Computed values

Task: estimate the PBEsol result for a TiCo2Be(110) slab (Fm-3m) (7.9 Å thin film) (remark: doubtful: it includes the strain energy of another functional's geometry).
Answer: surface energy γ 2.82 J m-2

Q: What does r²SCAN+SOC give for the (111) facet of Pd (palladium) (Fm-3m) (13.4 Å thin film) (remark: doubtful: it includes the strain energy of another functional's geometry)?
A: The surface energy γ is 1.57 J m-2.
When Pd (fcc, Fm-3m) is measured, the mean surface energy is 2.1 J/m².

Task: estimate the PBE+D3(BJ) result for an ordered AlAs0.25Sb0.75(11-20) slab (R3m) (4.3 Å thin film) (remark: doubtful: it includes the strain energy of another functional's geometry).
Answer: surface energy γ 0.65 J m-2

Task: estimate the PET-OMAD-S (machine-learned potential) result for a rock salt zirconium carbide(110) slab (6.7 Å thin film).
Answer: surface energy γ 3.30 J m-2
In experiments on ZrC (Fm-3m), the mean surface energy is 0.9 J/m².

Q: What does PBE give for a Rb4IrAuC4(11-20) slab (P-3m1) (5.5 Å thin film)?
A: The surface energy γ is 0.17 J m-2.

Q: What does PBE+D3(BJ) give for an ordered Cd0.5Zn0.5O(11-20) slab (R3m) (3.4 Å thin film) (remark: doubtful: it includes the strain energy of another functional's geometry)?
A: The surface energy γ is 0.75 J m-2.

Task: estimate the PBE result for an AlSc2N3(001) slab (I4/mmm) (13.1 Å thin film).
Answer: surface energy γ 0.89 J m-2

Q: What does PBEsol give for a L10 AuCu(110) slab (8.1 Å thin film) (remark: doubtful: it includes the strain energy of another functional's geometry)?
A: The surface energy γ is 1.49 J m-2.

Q: What does r2SCAN give for the (10-10) surface of CsCaBr3 (P63/mmc) (20.0 Å film)?
A: The surface energy γ is 0.08 J m-2.

Q: What does PBE give for the (110) facet of Ta2O5 (tantala) (Cmmm) (14.9 Å thin film)?
A: The surface energy γ is 0.59 J m-2.

Task: estimate the PET-OMAD-S (machine-learned potential) result for a fcc scandium dihydride(110) slab (10.0 Å thin film).
Answer: surface energy γ 1.33 J m-2

Q: What does LDA (VWN) give for a WNi(110) slab (P4/mmm) (11.3 Å thin film) (remark: doubtful: it includes the strain energy of another functional's geometry)?
A: The surface energy γ is 3.19 J m-2.

Q: What does PET-MAD-S 1.6 (machine-learned potential) give for an ordered W0.5Mo0.5Si2(100) slab (C2/m) (3.9 Å thin film)?
A: The surface energy γ is 2.09 J m-2.

Q: What does r2SCAN give for the (11-20) surface of AlB2-type LuB2 (P6/mmm) (11.3 Å film)?
A: The surface energy γ is 2.59 J m-2.

Q: What does PBEsol give for a KInS2(11-20) slab (R-3m) (5.9 Å thin film) (remark: doubtful: it includes the strain energy of another functional's geometry)?
A: The surface energy γ is 0.45 J m-2.

Task: estimate the MACE-MPA-0 (machine-learned potential) result for a Fe2P-type Pt2Ge(10-10) slab (11.7 Å thin film).
Answer: surface energy γ 1.22 J m-2

Q: What does LDA give for a LaCuO3(11-20) slab (R-3c) (11.0 Å thin film) (remark: doubtful: it includes the strain energy of another functional's geometry)?
A: The surface energy γ is 1.26 J m-2.

Q: What does PBEsol give for a CoPtNi(11-20) slab (P3m1) (3.9 Å thin film)?
A: The surface energy γ is 2.44 J m-2.

Q: What does PW91 give for a Co2ZrSi2(100) slab (I4/mmm) (3.7 Å thin film) (remark: doubtful: it includes the strain energy of another functional's geometry)?
A: The surface energy γ is 2.33 J m-2.

Task: estimate the PBEsol result for the (11-20) surface of InAl2P2As (P3m1) (6.0 Å film).
Answer: surface energy γ 0.79 J m-2

Task: estimate the PBEsol result for a TaSiC2(10-10) slab (P6_3mc) (8.3 Å thin film) (remark: doubtful: it includes the strain energy of another functional's geometry).
Answer: surface energy γ 1.91 J m-2

Q: What does LDA give for the (010) surface of Sc2AlIn3N6 (C2/m) (14.3 Å film)?
A: The surface energy γ is 2.12 J m-2.

Q: What does PET-MAD-S 1.6+D3(BJ) (machine-learned potential) give for an YAlN2(11-20) slab (P3m1) (6.9 Å thin film)?
A: The surface energy γ is 1.20 J m-2.

Q: What does PBEsol give for the (110) facet of tetrataenite (NiFe) (7.0 Å thin film)?
A: The surface energy γ is 2.77 J m-2.

Task: estimate the PBE result for a half-Heusler TiNiSi(110) slab (5.9 Å thin film).
Answer: surface energy γ 2.35 J m-2

Task: estimate the PBE+D4 result for a Ga2NP(100) slab (Pmn2_1) (5.2 Å thin film) (remark: doubtful: it includes the strain energy of another functional's geometry).
Answer: surface energy γ 1.07 J m-2

Q: What does PBE give for a D023 titanium trialuminide(100) slab (I4/mmm) (9.7 Å thin film)?
A: The surface energy γ is 1.68 J m-2.

Q: What does PBE give for an ordered ZnS0.5Te0.5(11-20) slab (P3m1) (8.1 Å thin film) (remark: doubtful: it includes the strain energy of another functional's geometry)?
A: The surface energy γ is 0.11 J m-2.

Q: What does r2SCAN give for a WGeSi(001) slab (Cmcm) (11.6 Å thin film) (remark: doubtful: it includes the strain energy of another functional's geometry)?
A: The surface energy γ is 2.09 J m-2.

Q: What does PET-OMat-S (machine-learned potential) give for the (001) surface of Fe2CoNi (Cmcm) (4.0 Å film)?
A: The surface energy γ is 2.01 J m-2.

Q: What does SevenNet-l3i5 (machine-learned potential) give for a LiAlPI(11-20) slab (R3m) (6.3 Å thin film) (remark: doubtful: the cells may differ in a second way, such as a distortion that only some of them made, so their differences needn't come from the stated change)?
A: The surface energy γ is -0.11 J m-2.

Q: What does EAM (force field) give for a PdAu3(100) slab (C2/m) (14.1 Å thin film)?
A: The surface energy γ is 1.05 J m-2.